{"compound": "MgZr3Ti2", "space_group": "P4/mmm", "method": "EAM (force field)", "remark": "without LO-TO splitting", "highest zone-center phonon [cm⁻¹]": 287}
{"compound": "Li2CdSiS4", "space_group": "I-4", "method": "PET-OMAD-S+D3(BJ) (machine-learned potential)", "remark": "without LO-TO splitting", "highest zone-center phonon [cm⁻¹]": 514}
{"compound": "BaAg2GaGe", "space_group": "P4/nmm", "method": "PBEsol", "remark": "without LO-TO splitting", "highest zone-center phonon [cm⁻¹]": 168}
{"compound": "Y2PdGa2", "space_group": "C2/m", "method": "PET-OMat-S (machine-learned potential)", "remark": "without LO-TO splitting", "highest zone-center phonon [cm⁻¹]": 208}
{"compound": "RhAgTe4", "space_group": "P2/m", "method": "PBEsol", "remark": "without LO-TO splitting", "highest zone-center phonon [cm⁻¹]": 207}
{"compound": "CoPtCu", "space_group": "P4mm", "method": "PBEsol", "remark": "without LO-TO splitting", "highest zone-center phonon [cm⁻¹]": 272}
{"compound": "TiNb2Zn6", "space_group": "P6/mmm", "method": "PBEsol", "remark": "without LO-TO splitting", "highest zone-center phonon [cm⁻¹]": 277}
{"compound": "Hg3ZnSe4", "space_group": "I-42m", "method": "PBEsol", "remark": "without LO-TO splitting", "highest zone-center phonon [cm⁻¹]": 204}
{"compound": "Mn2GeBr6", "space_group": "C2/m", "method": "rVV10", "remark": "without LO-TO splitting", "highest zone-center phonon [cm⁻¹]": 193}
{"compound": "PtNiCu3", "space_group": "Imm2", "method": "MACE-MPA-0 (machine-learned potential)", "remark": "without LO-TO splitting", "highest zone-center phonon [cm⁻¹]": 226}
{"compound": "RaMg2S3", "space_group": "Immm", "method": "PET-MAD-S 1.6 (machine-learned potential)", "remark": "without LO-TO splitting", "highest zone-center phonon [cm⁻¹]": 328}
{"compound": "Cd4HgS4Te", "space_group": "Imm2", "method": "PBEsol", "remark": "without LO-TO splitting", "highest zone-center phonon [cm⁻¹]": 271}
{"compound": "Ru2Co3Ni2", "space_group": "Cm", "method": "r²SCAN", "remark": "doubtful; without LO-TO splitting", "highest zone-center phonon [cm⁻¹]": 256}
{"compound": "Y4AuAl3", "space_group": "P4/mmm", "method": "PET-MAD-S 1.6 (machine-learned potential)", "remark": "without LO-TO splitting", "highest zone-center phonon [cm⁻¹]": 241}
{"compound": "Mg2Au3Ag4", "space_group": "C2/m", "method": "EAM (force field)", "remark": "without LO-TO splitting", "highest zone-center phonon [cm⁻¹]": 299}
{"compound": "strontium trisulfide", "space_group": "P-421m", "method": "PBEsol", "remark": "without LO-TO splitting", "highest zone-center phonon [cm⁻¹]": 443}
{"compound": "Ta2Nb5", "space_group": "R-3m", "method": "MACE-MPA-0 (machine-learned potential)", "remark": "without LO-TO splitting", "highest zone-center phonon [cm⁻¹]": 209}
{"compound": "Ca3MgAg2", "space_group": "P4/mmm", "method": "PBEsol", "remark": "without LO-TO splitting", "highest zone-center phonon [cm⁻¹]": 201}
{"compound": "WAlN2", "space_group": "P3m1", "method": "PBEsol", "remark": "without LO-TO splitting", "highest zone-center phonon [cm⁻¹]": 821}
{"compound": "ScPt2Si2", "space_group": "P4/nmm", "method": "PET-OMat-S (machine-learned potential)", "remark": "without LO-TO splitting", "highest zone-center phonon [cm⁻¹]": 444}
{"compound": "Sr2AgBi", "space_group": "Fm-3m", "method": "PBEsol", "remark": "without LO-TO splitting", "highest zone-center phonon [cm⁻¹]": 114}
{"compound": "Ti4CrGa3", "space_group": "I4/mmm", "method": "PBEsol", "remark": "without LO-TO splitting", "highest zone-center phonon [cm⁻¹]": 304}
{"compound": "Pt3Ni2Al", "space_group": "Cmmm", "method": "PET-OMat-S (machine-learned potential)", "remark": "without LO-TO splitting", "highest zone-center phonon [cm⁻¹]": 317}
{"compound": "Ti4IrCo", "space_group": "P4/mmm", "method": "PET-OMat-S (machine-learned potential)", "remark": "without LO-TO splitting", "highest zone-center phonon [cm⁻¹]": 347}